DFT results

Q: What does DFT (PBEsol) give for GaScO3 (R-3, No. 148)?
A: The enthalpy of mixing ΔH_mix from the R-3 end members Ga2O3 and Sc2O3 is 1.969 meV/atom.